Calculated properties

| crystal | case | theory | remark | result |
|---|---|---|---|---|
| Cl-exchanged β-Si3N4(0001) (6.0 NH2 and 6.0 NH per nm², 6.0 NH2→Cl exchanges per nm²) | one impact of a neutral 50 eV Ar atom, incident along the normal, aimed at a point 0.1 Å from the highest Si atom, on a line that passes 1.00 Å from Cl 1.7 Å above the top and 0.10 Å from Si 0.1 Å below the top, slab at 0 K, depths below the host's highest atom, negative above it | r2SCAN molecular dynamics | one trajectory, not a mean | depth of the projectile at t = 0.8 fs -5.25 angstrom; depth of the projectile at t = 5 fs -4.60 angstrom; depth of the projectile at t = 9.2 fs -3.96 angstrom; depth of the projectile at t = 13.4 fs -3.32 angstrom; depth of the projectile at t = 18.8 fs -2.62 angstrom; depth of the projectile at t = 25.3 fs -2.01 angstrom |
| bare Si(100)-p(2×2) surface with asymmetric dimers | one impact of a neutral 25 eV C atom, incident along the normal, aimed at a point 0.1 Å from the highest Si atom, on a line that passes 0.10 Å from Si at the top and 1.82 Å from Si 1.4 Å below the top, slab at 0 K, depths below the host's highest atom, negative above it | r2SCAN molecular dynamics | one trajectory, not a mean | depth of the projectile at t = 22.1 fs -1.59 angstrom; depth of the projectile at t = 29.5 fs -2.17 angstrom |